Calculations on the initial uptake of MoCl5 with no inhibitor on Cu2O(100) with 5.6 bridging OH per nm² (a model of copper's native oxide) versus amorphous SiO2 with 4.1 OH per nm² (precursor at 10 Pa) with transition-state theory on optB88-vdW//r2SCAN+rVV10 (no better than guessing on published processes) (remark: r2SCAN+rVV10 missed its lab check on sticking probabilities; first steps on ideal surfaces, not a film's selectivity; one patch of a glass that a learned potential made; the slab has a lower form; this approach missed its lab check on selectivity; uptake on SiO2 may be too low; uptake on oxidised Cu may be too high) yield a log₁₀ of the uptake-rate ratio of oxidized Cu to SiO2 at 250 °C of 0.0, a log₁₀ of the uptake-rate ratio of oxidized Cu to SiO2 at 400 °C of 0.4 and a log₁₀ of the uptake-rate ratio of oxidized Cu to SiO2 at 550 °C of 1.0.